DFT results

one molybdenum atom incorporated substitutionally on the titanium sublattice 1.0 Å beneath the C49-TiSi2(021) surface terminated by silicon (axis setting a < c < b) was studied in rev-vdW-DF2 (remark: the real surface would probably be partly covered by its own adatoms), where its height h of Mo above the top atoms of the bare surface equals -1.26 Å, its off-centre displacement of the molybdenum atom equals 0.21 Å, its distance from the molybdenum atom to its nearest silicon neighbor equals 2.48 Å, its AIM atomic charge q_Mo equals 0.20 e and its maximal displacement magnitude among host atoms equals 0.13 Å.